Simulation summary

We ran HSE06 on LaPdMnGe2 (lanthanum palladium manganese germanide) in No. 119 and found that its density of states within about 0.2 eV of the Fermi level is 0.239 states/eV per atom, its spin polarisation near the Fermi level is 20.57 % and its largest spin moment on one atom is 4.139 μB. When a substitutional lead impurity at the lithium site (Pb_{Li}) in ThLiNSe in No. 166 (1-in-8 replacement) is calculated with HSE06, the theoretical widest gap near the Fermi level is 1.782 eV and the theoretical gap between filled and empty levels is 0.000 eV.